First-principles data

With revPBE, we obtain for KBaTiBiO6 (space group F-43m) (at 12 GPa) a conduction-band effective mass of 0.35 m₀.
Calculations on PbSc2ZrO6 (space group R32, no. 155) with DFT (PBE) (remark: doubtful) yield a conduction-band effective mass of 0.80 m₀.
With DFT (PBEsol), we obtain for Li4TeO5 (space group P-1, no. 2) (biaxial ε_∥ = -1.5%, (010) plane) a conduction-band effective mass of 0.67 m₀.
Calculations on scandium orthoniobate (ScNbO4) (space group Cmmm, no. 65) with DFT (PBE) yield a conduction-band effective mass of 0.86 m₀.
With DFT (PBE), we obtain for a nanosheet of manganese diiodide (MnI2) (+2% uniaxial strain along the shortest lattice vector, other dimensions fixed) (remark: doubtful) a conduction-band effective mass of 1.00 m₀.
Calculations on Sc2InAl2N5 (space group C2/m) (+1% biaxial strain in the (010) plane, other dimensions held) with DFT (PBEsol) yield a conduction-band effective mass of 0.56 m₀.
With DFT (PBEsol), we obtain for GaB2N2As (space group Cm, no. 8) (biaxial ε_∥ = +2.4%, (001) plane) (remark: doubtful) a conduction-band effective mass of 0.35 m₀.
With RPBE, we obtain for K2ClBr (space group P4/mmm, no. 123) (at 4.5 GPa) a conduction-band effective mass of 0.43 m₀.
Calculations on Li5HfP3 (space group C2/c) with DFT (PBEsol) yield a conduction-band effective mass of 0.44 m₀.
Calculations on KLaZr2O6 (space group I-42m) with LAK yield a conduction-band effective mass of 3.76 m₀.
Calculations on AlSc4N5 (space group R-3m, no. 166) (biaxial ε_∥ = -1%, (0001) plane) with DFT (PBE) (remark: doubtful: the gap is so narrow that the bands may be inverted) yield a conduction-band effective mass of 0.26 m₀.
Calculations on Tl3AsS3 (space group R3m, no. 160) (at 1 GPa) with DFT (PBE) yield a conduction-band effective mass of 0.37 m₀.
In experiments on MoSe2 (P63/mmc), the electron mass is 0.8 m_e (monolayer). With GFN1-xTB (tight binding), we obtain for 3R-molybdenum(IV) selenide (space group R3m, no. 160) (biaxial ε_∥ = +0.75%, (0001) plane) (remark: doubtful: it relaxed to a cell whose proportions differ from the given one's by over 8%) a conduction-band effective mass of 0.92 m₀.
With GFN1-xTB (tight binding), we obtain for WMo3S8 (space group Pmm2, no. 25) (+1.5% biaxial strain parallel to (010), zero out-of-plane strain) (remark: doubtful: it relaxed to a cell whose proportions differ from the given one's by over 8%) a conduction-band effective mass of 0.79 m₀.
With DFT (PBEsol), we obtain for Mg5SSe4 (space group I-4m2) a conduction-band effective mass of 0.20 m₀.
Calculations on Ge3Si3N8 (space group R3) (-2.4% uniaxial strain along [0001]) with DFT (PBEsol) yield a conduction-band effective mass of 0.39 m₀.
Calculations on Cs2FCl (space group R-3m) with vdW-DF-cx yield a conduction-band effective mass of 0.41 m₀.
With PW91, we obtain for Sc2AlN3 (space group Imm2) a conduction-band effective mass of 0.96 m₀.
Calculations on Al4Te2SeS (space group P3m1, no. 156) with PBE+D3(BJ) yield a conduction-band effective mass of 0.60 m₀.
Calculations on pyrophanite (MnTiO3) (space group R-3) (+1.12% shear strain between [1-100] and [11-20]) with DFT (PBE) (remark: doubtful) yield a conduction-band effective mass of 2.46 m₀.
With DFT (PBEsol), we obtain for Sr3ZrHfTiO9 (space group Amm2) a conduction-band effective mass of 0.63 m₀.
With DFT (LDA), we obtain for In3GaP4 (space group R3m) (+1.5% uniaxial strain along [0001]) a conduction-band effective mass of 0.05 m₀.
With DFT (PBE), we obtain for CdZn5S3Se3 (space group P3m1, no. 156) (strained +2.25% in shear between [1-100] and [11-20]) a conduction-band effective mass of 0.12 m₀.
Calculations on Ba2ZnMoO6 (space group Fm-3m) with DFT (PBEsol) yield a conduction-band effective mass of 1.41 m₀.
Calculations on LiLaHfTiO6 (space group F-43m, no. 216) (at 2.5 GPa) with DFT (PBE) (remark: doubtful) yield a conduction-band effective mass of 0.65 m₀.
Calculations on cadmium pyrovanadate (Cd2V2O7) (space group Fd-3m, no. 227) with DFT (PBEsol) yield a conduction-band effective mass of 0.71 m₀.
Calculations on Na2PtO2 (space group Immm, no. 71) (+2.4% biaxial strain parallel to (001), zero out-of-plane strain) with DFT (PBE) yield a conduction-band effective mass of 0.90 m₀.
With DFT (PBEsol), we obtain for Li2TaNbO6 (space group R3, no. 146) (remark: doubtful) a conduction-band effective mass of 3.38 m₀.
Calculations on MgZnSe2 (space group Cm, no. 8) (-2.4% [001] uniaxial strain) with DFT (LDA) yield a conduction-band effective mass of 0.13 m₀.
With DFT (PBE), we obtain for Pb3CdSe2Te2 (space group R3m, no. 160) a conduction-band effective mass of 0.18 m₀.
Calculations on SrPbHf2O6 (space group P4/mmm, no. 123) with SCAN (remark: doubtful) yield a conduction-band effective mass of 0.83 m₀.
With DFT (PBE), we obtain for wurtzite magnesia (same cell size and shape as ZnO) a conduction-band effective mass of 0.33 m₀.